| Crystal | System | Theory | Remark | EFS^seg, bulk Ir interstitial site to Ir fracture surface (negative if bound) [eV] |
|---|---|---|---|---|
| B at the coincidence interface of Ir(111) with N-terminated wurtzite AlN(000-1) | one solute atom per 0.77 nm², matched at 4:3 surface cells, rotated by 30°, AlN strained by 1% and 1% | r²SCAN | not checked against measurements; an idealized interface, with no sites tried inside the AlN; the fracture surfaces are metastable | -2.10 |